{"formula": "amorphous SiO2 with 4.1 OH per nm²", "case": "(benzene)(1,3-cyclohexadiene)ruthenium adsorbed on a full inhibitor layer of (dimethylamino)trimethylsilane (bound by SiMe3(NMe2) + H* → SiC3H9* + C2H7N; 2.8 per nm²), 1.45 nm² cell", "xc": "transition-state theory on optB88-vdW//r2SCAN+rVV10", "remark": "not checked against measurements; one patch of a glass that a learned potential made; the slab has a lower form; with estimated vibrations", "Arrhenius parameter E_a of molecular desorption at 250 °C [eV]": 0.74, "base-10 logarithm of the rate constant for desorption of the intact molecule in s⁻¹ at 150 °C": 9.1, "base-10 logarithm of the rate constant for desorption of the intact molecule in s⁻¹ at 250 °C": 10.8, "base-10 logarithm of the rate constant for desorption of the intact molecule in s⁻¹ at 350 °C": 11.9}